* AsGePa in P4/nmm: r²SCAN mass per unit volume 9.60 g/cm3, E_coh per atom 5.23 eV/atom, electronic DOS g(E_F) 0.456 per eV per atom